With r²SCAN + one-dimensional multiphonon theory with HSE06 coupling, we obtain for Ta_i in GaAs (net spin 3 μB at charge +2 and 2 μB at charge +1) (remark: other routes probably dominate; such values missed their lab check badly, and real capture can be far faster) a direct multiphonon capture cross-section at 300 K (hole capture at charge +1) of 1.6e-21 cm².

With r²SCAN + one-dimensional multiphonon theory with HSE06 coupling, we obtain for the V_O-Si_Hf complex in ordered Hf0.5Zr0.5O2 (Pc, #7) (on the O site with 2 Hf + 1 Zr neighbours at a mean 2.11 Å, net spin 1 μB at charge -1 and 0 μB at charge -2) (remark: it has rearranged away from the named sites; such values missed their lab check badly, and real capture can be far faster) a direct multiphonon capture cross-section at 300 K (electron capture at charge -1) of 2.7e-17 cm².

With DD-r²SCAN + one-dimensional multiphonon theory with HSE06 coupling, we obtain for the C_N-B_Si complex in beta-Si3N4 (on the N site with 3 Si neighbours at a mean 1.73 Å, net spin 0 μB at charge 0 and 1 μB at charge -1) (remark: from an extrapolated curve; depends on where the coupling is taken; such values missed their lab check badly, and real capture can be far faster) a direct multiphonon capture cross-section at 300 K (electron capture at charge 0) of 7.1e-16 cm².

With DD-r²SCAN + one-dimensional multiphonon theory with HSE06 coupling, we obtain for the C_i-C_i complex in 4H-SiC (P63mc, #186) (net spin 0 μB at charge +2 and 1 μB at charge +1) (remark: such values missed their lab check badly, and real capture can be far faster) a direct multiphonon capture cross-section at 300 K (hole capture at charge +1) of 2.1e-18 cm².

Calculations on the V_N-Mn_Ga complex in GaN (net spin 3 μB at charge +2 and 4 μB at charge +1) with HSE06 + one-dimensional multiphonon theory (remark: from an extrapolated curve; other routes probably dominate; such values missed their lab check badly, and real capture can be far faster) yield a direct multiphonon capture cross-section at 300 K (electron capture at charge +2) of 3e-24 cm², a direct multiphonon capture cross-section at 450 K (electron capture at charge +2) of 5.8e-23 cm², a direct multiphonon capture coefficient at 300 K (electron capture at charge +2) of 7.9e-17 cm³/s and an activation energy of the capture cross-section near 300 K (electron capture at charge +2) of 0.16 eV.

Calculations on Co on Ti's site in rutile TiO2 (P42/mnm) (net spin 1 μB at charge 0 and 2 μB at charge -1, in a metastable form at charge -1) with HISS + one-dimensional multiphonon theory with HSE06 coupling (remark: the same atoms are lower as another defect; a lower electronic state was found; depends on the cell's size; from an extrapolated curve; such values missed their lab check badly, and real capture can be far faster) yield a direct multiphonon capture cross-section at 300 K (electron capture at charge 0) of 3.8e-24 cm².

With HISS + one-dimensional multiphonon theory with HSE06 coupling, we obtain for the V_O-Al_Ga complex in beta-Ga2O3 (C2/m, #12) (on the O site with 3 Ga neighbours at a mean 1.91 Å and the Ga site with 6 O neighbours at a mean 2.00 Å, net spin 1 μB at charge +1 and 0 μB at charge 0, in a metastable form at charge 0) (remark: one charge is never the lowest (negative U); the pair isn't bound at some charges; one vibration describes it poorly; the host also self-traps holes; such values missed their lab check badly, and real capture can be far faster) a direct multiphonon capture cross-section at 300 K (hole capture at charge 0) of 3.9e-19 cm².

Calculations on the H_i-C_O complex in bixbyite In2O3 (net spin 1 μB at charge 0 and 0 μB at charge -1) with r²SCAN + one-dimensional multiphonon theory with HSE06 coupling (remark: one charge is never the lowest (negative U); the carrier changes its orbital on the way; such values missed their lab check badly, and real capture can be far faster) yield a direct multiphonon capture cross-section at 300 K (electron capture at charge 0) of 2.2e-18 cm².

Calculations on the C_Si-Bi_Si complex in Si (net spin 0 μB at charge +1 and 1 μB at charge 0) with r²SCAN + one-dimensional multiphonon theory with HSE06 coupling (remark: from an extrapolated curve; depends on where the coupling is taken; such values missed their lab check badly, and real capture can be far faster) yield a direct multiphonon capture cross-section at 300 K (hole capture at charge 0) of 3.1e-17 cm².

Calculations on the Si_Hf-C_O complex in monoclinic HfO2 (P21/c, #14) (on the O site with 4 Hf neighbours at a mean 2.20 Å, net spin 1 μB at charge -1 and 0 μB at charge -2) with HISS + one-dimensional multiphonon theory with HSE06 coupling (remark: one charge is never the lowest (negative U); such values missed their lab check badly, and real capture can be far faster) yield a direct multiphonon capture cross-section at 300 K (electron capture at charge -1) of 6.9e-21 cm².

With HSE06 + one-dimensional multiphonon theory, we obtain for C_i in monoclinic ZrO2 (net spin 1 μB at charge +1 and 0 μB at charge 0) (remark: one charge is never the lowest (negative U); the host also self-traps holes; from an extrapolated curve; such values missed their lab check badly, and real capture can be far faster) a direct multiphonon capture cross-section at 300 K (hole capture at charge 0) of 6.8e-24 cm², a direct multiphonon capture cross-section at 150 K (hole capture at charge 0) of 1.9e-24 cm², a direct multiphonon capture cross-section at 450 K (hole capture at charge 0) of 5.5e-23 cm², a direct multiphonon capture coefficient at 300 K (hole capture at charge 0) of 4.3e-17 cm³/s and an activation energy of the capture cross-section near 300 K (hole capture at charge 0) of 0.10 eV.

Calculations on Sb_Zn in ZnO (net spin 1 μB at charge +2 and 0 μB at charge +1) with HISS + one-dimensional multiphonon theory with HSE06 coupling (remark: one charge is never the lowest (negative U); near or past the s-wave limit, so it only shows fast capture; such values missed their lab check badly, and real capture can be far faster) yield a direct multiphonon capture cross-section at 300 K (electron capture at charge +2) of 1.5e-13 cm².